Q: What does MACE-MPA-0 (machine-learned potential) give for Al₂Pd₂AgNi [P3m1] (remark: without LO-TO splitting)?
A: The highest zone-center phonon is 280 cm-1.

Task: estimate the DFT-PBEsol result for Pd₃PtCo₄ [R3m].
Answer: magnetic moment 1.04 μB/atom

Task: estimate the DFT-r2SCAN result for GaMn₂VO₆ [R3] (-1.6% biaxial strain in the (0001) plane).
Answer: magnetic moment 1.00 μB/atom

Task: estimate the DFT-r2SCAN result for Cs2PdTeO6 [P-3m1].
Answer: formation energy -1.30 eV/atom

Task: estimate the TM result for Zr2Cr2CN3 [Imm2] (spins ferromagnetic).
Answer: density of states within about 0.4 eV of the Fermi level 0.476 states/eV per atom, spin polarisation near the Fermi level 1.80 % and largest spin moment on one atom 0.709 μB

Q: What does DFT-PBEsol give for Hg2Zn3Te5 [I-4m2] (-3% biaxial strain in the (001) plane)?
A: The volume is 29.8 Å³/atom.

Q: What does DFT-PBEsol give for Ti₆CuCo₅ [Cmmm] (-2% biaxial strain in the (100) plane)?
A: The volume is 12.7 Å³/atom.

Q: What does DSH give for InAg₃P₂O₈ [C2/m] (+3% biaxial strain in the (001) plane, other dimensions held)?
A: The calculated smallest direct gap is 4.579 eV.